Q: What does HSE06 give for ordered Ba₀.₂Sr₀.₈O [C2/m]?
A: The theoretical energy band gap is 4.40 eV.

Task: estimate the HSE06 result for MgPo [F-43m].
Answer: theoretical energy band gap 1.82 eV

Task: estimate the HSEsol result for NOSb [I2₁2₁2₁].
Answer: theoretical energy band gap 2.53 eV

Q: What does HSE06 give for Ge₃Pb [R3m] (at the lattice parameters of SnGe₃)?
A: The theoretical energy band gap is 0.00 eV.

Task: estimate the AM05 result for ordered SrS₀.₅Se₀.₅ [P4/mmm].
Answer: theoretical energy band gap 2.31 eV

Task: estimate the LDA result for HfTiTe4 [P2/m] (at 1.5 GPa).
Answer: theoretical energy band gap 0.00 eV

Task: estimate the GW (G0W0 from r²SCAN) result for As₃B₇N₄ [I4̄m2].
Answer: theoretical energy band gap 0.97 eV

Task: estimate the OFR2 result for C15 NbCo2 [Fd-3m] (+3% biaxial strain in the (001) plane, other dimensions held).
Answer: theoretical energy band gap 0.00 eV
Experiment gives unstrained NbCo2 (MgCu2 type, Fd-3m) a band gap of 0 eV (a metal, no gap).

Q: What does r²SCAN give for ordered Mg₀.₅Cd₀.₅Te [P4̄m2] (0.5 GPa)?
A: The theoretical energy band gap is 2.04 eV.

Q: What does HSE06 give for Cd₂Hg₂SeTe₃ [P3m1]?
A: The theoretical energy band gap is 0.26 eV.

Task: estimate the HSE06 result for Ba₂O₆PbPt₂Sr [Cm].
Answer: theoretical energy band gap 1.85 eV

Q: What does mTASK give for HfPt₂Se₅Te [Cm]?
A: The theoretical energy band gap is 0.80 eV.